{"formula": "RbBa2O6At", "sg": "R-3", "xc": "EV93", "CBM effective mass [mₑ]": 0.89}
{"formula": "Cs2TaNbO6", "sg": "R3m", "xc": "DFT (r2SCAN)", "CBM effective mass [mₑ]": 1.70}